DFT results

| crystal | symmetry | system | method | remark | result | lab value |
|---|---|---|---|---|---|---|
| Pb2Si3C3Sn2 | P3m1 | - | WC | - | density of electronic states g(E) within roughly 0.2 eV on either side of the Fermi level 0.323 states/eV per atom | - |
| Ca2Au2Pb | P4/mbm | - | PBE | - | density of electronic states g(E) within roughly 0.2 eV on either side of the Fermi level 0.412 states/eV per atom | - |
| cubic cadmium zinc indium oxide (CdZnIn4O8) | F-43m | +1.5% axial strain in the [001] direction | PBE | - | strain energy 0.905 meV per atom; stress along the uniaxial loading direction (positive for tension) 1.484 GPa | - |
| orthorhombic potassium nickel arsenide (K2NiAs2) | Cmcm | - | LDA | - | formation enthalpy -0.4 eV/atom | - |
| trigonal PbSiN2 | P3m1 | ε_biax = -0.5% in the (0001) plane | PBE+D3(BJ) | - | length of lattice vector a 3.103 angstrom; length of lattice vector c 7.123 angstrom; mass per unit volume 7.361 g/cm³; average nearest-neighbour interatomic distance 1.883 angstrom; d_min(Pb–first shell) 2.241 angstrom; longest center-to-vertex distance in the Pb coordination polyhedron 2.241 angstrom | - |
| rhombohedral Pb4SeTe3 | R-3m | +1.5% axial strain in the [11-20] direction | PBE | - | strain energy 1.086 meV per atom; stress along the uniaxial loading direction (positive for tension) 0.694 GPa | - |
| orthorhombic magnesium aluminum hafnium oxide (MgAl2HfO6) | Imm2 | - | SevenNet-l3i5 (machine-learned potential) | without LO-TO splitting | top zone-centre optical mode 725 1/cm | - |
| orthorhombic titanium molybdenum nitride (Ti3MoN2) | Imm2 | -1.5% axial strain in the [010] direction | r²SCAN | - | average volume per atom 12 A^3/atom | - |
| monoclinic Sn5S3Se7 | Cm | ε_biax = +2.4% in the (010) plane | PBE+D3(BJ) | - | me* 0.35 m_0 | - |
| hexagonal potassium thallium indium carbide (KTlIn2C2) | P-6m2 | - | PBEsol | - | formation enthalpy 0.8 eV/atom | - |
| Mo2RhNiAl4 | R-3m | - | revPBE | - | density of electronic states g(E) within roughly 0.2 eV on either side of the Fermi level 1.126 states/eV per atom | - |
| monoclinic calcium iron niobium oxide (Ca2FeNbO6) | P2_1/m | - | PBE+U | - | length of lattice vector a 5.478 angstrom; b-axis lattice constant 7.814 angstrom; length of lattice vector c 5.659 angstrom; conventional unit cell angle β 90.20 deg | - |
| trigonal AlB2P2As | P3m1 | - | PBEsol | - | length of lattice vector a 3.345 angstrom; length of lattice vector c 8.980 angstrom; mass per unit volume 3.540 g/cm³; average nearest-neighbour interatomic distance 2.070 angstrom; d_min(Al–first shell) 2.348 angstrom; longest center-to-vertex distance in the Al coordination polyhedron 2.370 angstrom | - |
| PbCuHfO4 | I4mm | - | PBE+U | - | density of electronic states g(E) within roughly 0.2 eV on either side of the Fermi level 0.112 states/eV per atom | - |
| Sc2InGaO6 | R3 | +1.5% biaxial strain in the (0001) plane | MACE-MPA-0 (machine-learned potential) | - | strain energy 5.442 meV per atom; half-trace of the in-plane stress tensor (compression negative) 4.839 GPa | - |
| NaInSnO4 | Pmc21 | - | PBEsol | doubtful | hole effective mass (harmonic mean over directions) 3.200 m_0 | - |
| gallium selenide (GaSe) | - | ultrathin sheet | MACE-MPA-0+D3(BJ) (machine-learned potential) | - | frequency of the lowest Γ-point optical mode (negative values denote imaginary frequencies) 57.71 1/cm | - |
| trigonal Al6P5N | P31m | ε_biax = -1.2% in the (0001) plane | GFN1-xTB (tight binding) | - | strain energy 2.868 meV per atom; half-trace of the in-plane stress tensor (compression negative) -1.983 GPa | - |
| Al2BN3 | P3m1 | - | r²SCAN | - | length of lattice vector a 2.950 angstrom; length of lattice vector c 14.29 angstrom; mass per unit volume 3.293 g/cm³; average nearest-neighbour interatomic distance 1.719 angstrom | - |
| monoclinic hafnium zirconium silicide (HfZr3Si4) | Pm | - | optB88-vdW | - | density of electronic states g(E) within roughly 0.2 eV on either side of the Fermi level 0.255 states/eV per atom | - |
| trigonal SnCd2SeTe2 | P3m1 | constrained to the SnGe2SeTe2 lattice | r2SCAN+rVV10 | - | density of electronic states g(E) within roughly 0.2 eV on either side of the Fermi level 0.113 states/eV per atom | - |
| monoclinic tantalum vanadium niobium oxide (TaVNb2O10) | Cm | - | PBEsol | - | length of lattice vector a 7.620 angstrom; b-axis lattice constant 7.520 angstrom; length of lattice vector c 6.783 angstrom; mass per unit volume 5.194 g/cm³; average nearest-neighbour interatomic distance 1.855 angstrom; conventional unit cell angle β 108.1 deg | - |
| orthorhombic cobalt iron boride (CoFeB) | Ima2 | ε_biax = +0.8% in the (001) plane | MACE-MPA-0 (machine-learned potential) | - | average volume per atom 9 A^3/atom | - |
| tetragonal Fe-Pt-Au compound Fe6PtAu | P4/mmm | - | PBEsol | - | magnetization M 2.0 μ_B/atom | - |
| orthorhombic CSi7 | Amm2 | ε_biax = +1.2% in the (100) plane | r²SCAN | - | density of electronic states g(E) within roughly 0.2 eV on either side of the Fermi level 0.053 states/eV per atom; strain energy 3.922 meV per atom; half-trace of the in-plane stress tensor (compression negative) 2.985 GPa | - |
| 4H-SiC | - | (0001) plane strained biaxially by +2.4%, remaining dimensions unchanged | GW (G0W0 from PBE) | - | computed band gap Eg 2.9 eV | unstrained SiC (4H, P63mc): band gap = 3.28 eV |
| tetragonal cobalt platinum silicide (CoPtSi2) | P4/mmm | - | PBE | doubtful: it includes the strain energy of another functional's geometry | formation enthalpy -0.2 eV/atom | - |
| hexagonal tantalum chromium nitride (Ta2CrN3) | P-6m2 | at 4 gigapascals | PBE | - | computed band gap Eg 0.0 eV | - |
| rhombohedral calcium zirconium palladium arsenide (CaZrPd4As2) | R-3m | at 2 gigapascals | PBEsol | - | length of lattice vector a 4.538 angstrom; length of lattice vector c 22.86 angstrom; mass per unit volume 8.636 g/cm³; average nearest-neighbour interatomic distance 2.673 angstrom; average distance from the As site to its 14 nearest neighbors 2.998 angstrom | - |
| rhombohedral cobalt zinc oxide (CoZnO3) | R-3 | - | LDA | - | magnetization M 0.2 μ_B/atom | - |
| CuAu-ordered Ga2PAs | P-4m2 | - | PBE | - | frequency of the lowest Γ-point optical mode (negative values denote imaginary frequencies) 86.06 1/cm | - |
| L12 FeNi3 | - | - | r²SCAN | - | frequency of the lowest Γ-point optical mode (negative values denote imaginary frequencies) 212.0 1/cm | - |